First-principles data

We ran HSE06 on a Si dangling bond (backed by two Si and one O) with added OH near the interface of HfO2/SiO2 on Si(001) (0.6 Å into the Si from interface 1, the upper (001) face of Si against SiO2) (remark: one site in one model; the site was built around H, so may be tight; a lower structure may be missing; not checked against measurements) and found that its binding energy (positive if bound) relative to a free OH radical (charge 0 before and after) is 4.82 eV, its binding energy (positive if bound) relative to a free OH radical (Fermi level at the VBM of Si) is 4.42 eV, its binding energy (positive if bound) relative to a free OH radical (Fermi level at mid-gap of Si) is 4.82 eV and its binding energy (positive if bound) relative to a free OH radical (Fermi level at the CBM of Si) is 4.82 eV.